{"compound": "In3Al2PSb4", "space_group": "C2", "system": "-3% biaxial strain in the (001) plane", "method": "GW (G0W0 from r²SCAN)", "calculated band gap [eV]": 1.26}
{"compound": "BiCa2I", "space_group": "Imma, orthorhombic", "method": "HSE12s", "calculated band gap [eV]": 0.91}
{"compound": "AlAs6BGa4", "space_group": "P3m1, trigonal", "system": "lattice parameters set to Ga4AlBP6 values", "method": "r²SCAN", "mean distance to the nearest neighbour [Å]": 2.268, "mean distance from the As site to its first shell of neighbours [Å]": 2.305}
{"compound": "Br5Cs2OTa", "space_group": "I4mm, tetragonal", "system": "lattice parameters set to Cs2TaOCl5 values", "method": "r²SCAN", "hole mass (harmonic mean over directions) [m_e]": 0.972}
{"compound": "S6SnVZr", "space_group": "P3m1, trigonal", "method": "PET-OMat-S+D3(BJ) (machine-learned potential)", "volume [Å³/atom]": 20.4}
{"compound": "Cu3Ni", "space_group": "Pmm2, orthorhombic", "method": "OFR2", "formation energy [eV/atom]": 0.03}
{"compound": "B2O6PtSr", "space_group": "R-3, rhombohedral", "system": "under biaxial strain of -3.6% in the (0001) plane", "method": "r²SCAN", "hole mass (harmonic mean over directions) [m_e]": 2.416, "mean in-plane stress, positive in tension [GPa]": -8.359}
{"compound": "AlCoNiSi2", "space_group": "Cm, monoclinic", "method": "HSE12s", "density of states within about 0.4 eV of the Fermi level [states/eV per atom]": 0.181}
{"compound": "C6H8N2O2", "space_group": "P2_1/c, monoclinic", "system": "external pressure of 4.5 GPa", "method": "r²SCAN+D3(BJ)", "lowest optical phonon at the zone centre (negative if imaginary) [cm⁻¹]": 74.41}
{"compound": "Br4I2Sn3", "space_group": "P-3m1, trigonal", "method": "r²SCAN+rVV10", "remark": "doubtful", "hole mass (harmonic mean over directions) [m_e]": 1.425}
{"compound": "Hf2Mn2Si4VZr", "space_group": "Cm, monoclinic", "system": "+1.6% uniaxial deformation along [010]", "method": "PET-OMAD-S (machine-learned potential)", "volume [Å³/atom]": 15.0}
{"compound": "LiSnYb", "space_group": "P-6m2, hexagonal", "system": "lattice parameters set to LiYbPb values", "method": "r²SCAN", "remark": "4f levels left out", "calculated band gap [eV]": 0.00}
{"compound": "ScCu5Au4", "space_group": "C2/m", "method": "GGA-PBEsol", "formation energy [eV/atom]": -0.20}
{"compound": "IrNb5", "space_group": "Cmmm, orthorhombic", "system": "external pressure of 4 GPa", "method": "r²SCAN", "lattice constant a [Å]": 4.543, "lattice constant b [Å]": 9.746, "lattice constant c [Å]": 4.569, "density [g/cm³]": 10.78, "mean distance to the nearest neighbour [Å]": 2.781, "shortest distance from Nb to its first shell of neighbours [Å]": 2.777}
{"compound": "BaCu2Pt3", "space_group": "P6/mmm, hexagonal", "method": "HSE", "elastic constant C33 [GPa]": 229.6, "elastic constant C44 [GPa]": 54.85, "Poisson's ratio (Hill average)": 0.294, "longitudinal speed of sound in a polycrystal [km/s]": 4.038, "transverse speed of sound in a polycrystal [km/s]": 2.180, "elastic Debye temperature [K]": 275.7}
{"compound": "As7B6In", "space_group": "R3, rhombohedral", "method": "GGA-PBEsol", "calculated band gap [eV]": 1.09}
{"compound": "CH6F6N3As", "space_group": "R-3m, rhombohedral", "system": "external pressure of 6 GPa", "method": "r²SCAN+D3(BJ)", "lowest optical phonon at the zone centre (negative if imaginary) [cm⁻¹]": 94.41}
{"compound": "BiC2ZnZr4", "space_group": "P-6m2, hexagonal", "system": "under biaxial strain of +1% in the (10-10) plane", "method": "MACE-MPA-0 (machine-learned potential)", "volume [Å³/atom]": 18.2}
{"compound": "Ba2GaIn3O8", "space_group": "P3, trigonal", "method": "r²SCAN", "volume [Å³/atom]": 18.4}
{"compound": "CrIr2Ru", "space_group": "P4/mmm, tetragonal", "system": "lattice parameters set to NbRuIr2 values", "method": "HSE", "remark": "doubtful", "magnetic moment [μB/atom]": 0.14}
{"compound": "C3Ge2InNSi", "space_group": "Pm, monoclinic", "system": "lattice parameters set to GaSiGe2C3N values", "method": "TASK", "electron effective mass [m_e]": 0.35}
{"compound": "BaO4Sn3", "space_group": "P-62c, hexagonal", "method": "r²SCAN", "bulk modulus [GPa]": 41}
{"compound": "CdO4U", "space_group": "R-3m, rhombohedral", "method": "mBEEF", "hole mass (harmonic mean over directions) [m_e]": 1.434}
{"compound": "CCsO5Pu", "space_group": "P6_3/mmc, hexagonal", "method": "r²SCAN", "remark": "doubtful", "lowest optical phonon at the zone centre (negative if imaginary) [cm⁻¹]": 39.90}